Computed values

Calculations on a Zn atom (bonded to 4 O; 2.54 Å from the defect) at interstitial H (charge -1; as a hydroxyl; nearest metals Ga at 2.5 Å, Zn at 2.5 Å, In at 2.6 Å, In at 2.6 Å and Zn at 3.3 Å) in amorphous InGaZnO4 (cooled at 3 K/ps) with LAK on r2SCAN geometries (remark: such values missed their lab check; a learned potential made the glass; it may ionize in a larger cell; metals trap two of the electrons, and in HSE06 such forms are almost never as stable as charge +1) yield a quadrupole coupling C_Q of ⁶⁷Zn of 26.1 MHz.